Computed values

* SrCrSeO6 [No. 5]: r²SCAN absolute value of the nuclear quadrupole coupling constant of chromium 26.1 MHz, highest ν_NQR(Cr) 13.1 MHz, principal component of the electric field gradient at the selenium site 6.81 ×10²¹ V/m², EFG asymmetry parameter η at the Se site 0.08
* C16H13BrOS [No. 9]: r2SCAN+rVV10 absolute value of the nuclear quadrupole coupling constant of sulfur 36.9 MHz, highest ν_NQR(S) 20.4 MHz, principal component of the electric field gradient at the bromine site 72.0 ×10²¹ V/m², EFG asymmetry parameter η at the Br site 0.11, absolute value of the nuclear quadrupole coupling constant of bromine 538 MHz, highest ν_NQR(Br) 269 MHz
* Ir2CoGa [P4/mmm]: r²SCAN absolute value of the nuclear quadrupole coupling constant of gallium 6.31 MHz, highest ν_NQR(Ga) 3.16 MHz
* BaZrSi2O7 [No. 5]: r²SCAN absolute value of the nuclear quadrupole coupling constant of zirconium 29.0 MHz, highest ν_NQR(Zr) 8.69 MHz, principal component of the electric field gradient at the silicon site -2.97 ×10²¹ V/m², EFG asymmetry parameter η at the Si site 0.79
* LaIrGe [No. 194]: r²SCAN absolute value of the nuclear quadrupole coupling constant of germanium 47.5 MHz, highest ν_NQR(Ge) 7.91 MHz
* SrMg2CoGa [No. 123]: r²SCAN absolute value of the nuclear quadrupole coupling constant of magnesium 15.3 MHz, highest ν_NQR(Mg) 4.44 MHz, principal component of the electric field gradient at the cobalt site 0.31 ×10²¹ V/m², EFG asymmetry parameter η at the Co site 0.00, absolute value of the nuclear quadrupole coupling constant of cobalt 3.19 MHz, highest ν_NQR(Co) 0.684 MHz
* CaNiPN [P4/nmm]: r²SCAN absolute value of the nuclear quadrupole coupling constant of nitrogen 0.908 MHz, highest ν_NQR(N) 0.681 MHz
* Sr2RhInN [No. 123]: r²SCAN absolute value of the nuclear quadrupole coupling constant of nitrogen 1.96 MHz, highest ν_NQR(N) 1.47 MHz
* CdCl2-type CoCl2: r2SCAN+U+rVV10 absolute value of the nuclear quadrupole coupling constant of chlorine 4.60 MHz, highest ν_NQR(Cl) 2.30 MHz
* SrCr(AsO4)2 [C2/m]: r2SCAN+U absolute value of the nuclear quadrupole coupling constant of chromium 26.2 MHz, highest ν_NQR(Cr) 14.4 MHz, principal component of the electric field gradient at the arsenic site -6.98 ×10²¹ V/m², EFG asymmetry parameter η at the As site 0.57, absolute value of the nuclear quadrupole coupling constant of arsenic 52.5 MHz, highest ν_NQR(As) 27.6 MHz
* SrMnGaP [No. 129]: r2SCAN+rVV10 absolute value of the nuclear quadrupole coupling constant of manganese 13.0 MHz, highest ν_NQR(Mn) 3.90 MHz, principal component of the electric field gradient at the gallium site -1.85 ×10²¹ V/m², EFG asymmetry parameter η at the Ga site 0.00, absolute value of the nuclear quadrupole coupling constant of gallium 7.65 MHz, highest ν_NQR(Ga) 3.83 MHz
* CuAsTeO6 [No. 163]: r2SCAN+U absolute value of the nuclear quadrupole coupling constant of oxygen 8.00 MHz, highest ν_NQR(O) 2.22 MHz
* MnPt3Cu [Cmcm]: r²SCAN absolute value of the nuclear quadrupole coupling constant of copper 10.2 MHz, highest ν_NQR(Cu) 5.13 MHz
* Hf2NbNi [No. 123]: r²SCAN absolute value of the nuclear quadrupole coupling constant of niobium 31.3 MHz, highest ν_NQR(Nb) 5.22 MHz, principal component of the electric field gradient at the nickel site -2.71 ×10²¹ V/m², EFG asymmetry parameter η at the Ni site 0.00, absolute value of the nuclear quadrupole coupling constant of nickel 10.6 MHz, highest ν_NQR(Ni) 5.30 MHz
* Ba2CeCu2Te5 [No. 12]: r2SCAN+rVV10 absolute value of the nuclear quadrupole coupling constant of copper 12.3 MHz, highest ν_NQR(Cu) 6.23 MHz
* Sc2Pt9In [No. 123]: r²SCAN absolute value of the nuclear quadrupole coupling constant of indium 29.4 MHz, highest ν_NQR(In) 4.89 MHz